Simulation summary

Sm3Au3Bi4 (I-43d), C(Bi) defect, at the allowed chemical potentials that minimize its formation energy by r²SCAN+rVV10 with HSE06 band edges → formation energy with Fermi level at valence band top (charge +1) 4.27 eV, formation energy with Fermi level at valence band top (charge 0) 4.47 eV, formation energy with Fermi level at valence band top (charge -1) 4.67 eV
Mg2ZnN2 (I4/mmm), Cr(Mg) defect by r²SCAN with HSE06 band edges (remark: further charges may be stable) → unpaired electrons (charge +3) 1, unpaired electrons (charge +2) 2
t-ZrO2, Y(Zr) defect, at the allowed chemical potentials that minimize its formation energy by r²SCAN with HSE06 band edges → formation energy with Fermi level in mid gap 0.08 eV
molybdenite (MoS2) (P63/mmc), La(Mo) defect by HSE (remark: further charges may be stable) → transition level above valence band (0/-1) 0.38 eV, transition level below conduction band (0/-1) 1.08 eV, transition level above valence band (-1/-2) 0.74 eV, transition level below conduction band (-1/-2) 0.72 eV
Li6NBr3 (Ibca), H(i) defect by HSE → transition level above valence band (+1/-1) 2.55 eV, transition level below conduction band (+1/-1) 0.93 eV
rutile-type CrO2, (301) face, O termination above Cr by r²SCAN → outer atoms move out from slab middle (O) 0.91 Å
Ba6Fe8S15 (I4/m), (110) face, half a layer of Ba2S termination above S, from the bulk band edges by r²SCAN → ionization energy 3.45 eV
BiAsSe3 (R3m), V(Se) defect, Wyckoff site 3a, (x, y, z) = (0, 0, 0.82), atomic chemical potentials minimizing the defect formation energy by r²SCAN+rVV10 with HSE06 band edges (remark: further charges may be stable) → formation energy with Fermi level in mid gap 0.03 eV